Calculated properties

Ni1 Pd1 Pt2 Si4 [Pm] | MACE-MPA-0 (machine-learned potential) | volume 14.4 Å³/atom
FeSi-type RuSi [P213] | DFT (LDA) | volume 12.7 Å³/atom